First-principles data

At the DFT-r2SCAN level, LaCu3In2 [Cmmm] shows a N(EF) of 0.43 per eV per atom. According to DFT-r2SCAN, CaRhSn [Pnma] has a N(EF) of 0.58 per eV per atom. According to DFT-r2SCAN, BaAg2Au [R3m] has a N(EF) of 0.28 per eV per atom. At the DFT-r2SCAN level, Ca2Co [I4/mmm] shows a N(EF) of 0.66 per eV per atom. According to DFT-r2SCAN, Zr11Co4In9 [Cmmm] has a N(EF) of 0.40 per eV per atom. According to DFT-r2SCAN, Ca2PdPt4Si3 [P-4m2] has a N(EF) of 0.55 per eV per atom. At the r2SCAN+rVV10 level, CrGeOS [R3m] shows a N(EF) of 0.30 per eV per atom. According to DFT-r2SCAN, Ti5TaFe4 [P4/mmm] has a N(EF) of 0.38 per eV per atom. According to DFT-r2SCAN, LaNi2Si [R-3m] has a N(EF) of 0.57 per eV per atom. At the DFT-r2SCAN level, Y3Cu3Si [C2/m] shows a N(EF) of 0.65 per eV per atom. At the DFT-r2SCAN level, CaMg6Zr [P4/mmm] shows a N(EF) of 0.47 per eV per atom. At the DFT-r2SCAN level, Sr2ScIr4Ge3 [P-4m2] shows a N(EF) of 0.42 per eV per atom. According to r2SCAN+rVV10, LuHCl [R-3m] has a N(EF) of 0.14 per eV per atom. According to r2SCAN+rVV10, TlCuTe [P-6m2] has a N(EF) of 0.16 per eV per atom. At the DFT-r2SCAN level, FeRhPt2 [P4/mmm] shows a N(EF) of 0.66 per eV per atom. At the DFT-r2SCAN level, Y2Pt9Al [Cmmm] shows a N(EF) of 0.49 per eV per atom.